DFT results

Crystal	System	Method	Remark	Result
interstitial oxygen near the interfaces of SiO2 with the two polar faces of Al0.25Ga0.75N	0.3 Å into the amorphous SiO2 from interface 2, the N face, (000-1), of Al0.25Ga0.75N against SiO2, bonded to 1 Ga + 1 O + 1 Si at charge +2, bonded to 1 Ga + 1 Si at charge -2, Fermi level at the VBM of Al0.25Ga0.75N, against O2 molecules	DFT-HSE06	one site in one model; not converged with the cell's size; an unsure charge correction; its depth differs with its charge; not checked against measurements	formation energy (charge -2) 4.67 eV
interstitial H in the SiO2/Si(110) interface region	0.3 Å deep on the Si side of interface 1, 1 Si bonds for q = +1, 1 Si bonds for q = -1, EF = E_VBM(Si), μ from H2 molecules	HISS	one site in one model; not checked against measurements	formation energy (charge +1) -0.01 eV; formation energy (charge -1) 2.39 eV
C interstitial near the interface of SiO2 on the (0001) and (000-1) faces of 4H-SiC, model 3	1.9 Å into the 4H-SiC from interface 1, the Si face, (0001), of 4H-SiC against SiO2, bonded to 1 C + 2 Si at charge +2, bonded to 4 Si at charge -2, Fermi level at the VBM of 4H-SiC, against graphite	HISS	one site in one model; the defect moves or rebonds away from this site; not checked against measurements	formation energy (charge 0) 5.87 eV
gallium substituting for silicon near the interface of amorphous SiO2 on amorphous InGaZnO4	1.8 Å into the amorphous SiO2 from interface 2, at a site bonded to 4 O, Fermi level at the VBM of amorphous InGaZnO4, against α-Ga and Si	DFT-HSE06	one site in one model; not converged with the cell's size; a hybrid's energy for a metal is a doubtful reference; not checked against measurements	formation energy (charge +1) 4.15 eV; formation energy (charge 0) 5.08 eV; formation energy (charge -1) 5.90 eV